Calculated properties

Formula  Symmetry  System  Theory  Result
InGa2AlAs4  I-42m  -  HSE06  theoretical band gap 1.41 eV
Ba2SrTeO6  R-3  -  G0W0 from r2SCAN  theoretical band gap by G0W0 6.20 eV
Ag3OsO6  R-3  -  r2SCAN  volume 13.1 Å³/atom
HfRuTe  F-43m  -  r2SCAN  bulk modulus 157 GPa
AgHgVO4  Fdd2  -  HSE06  theoretical least direct gap 2.87 eV
CdAl2SiP4  Cmc21  -  r2SCAN  bulk modulus 86 GPa
Fe2PtB2  Cmmm  (101) surface  r2SCAN  work function 5.03 eV
Pt4ZnGa4Si3  R3m  -  r2SCAN  net moment 0.00 μB/atom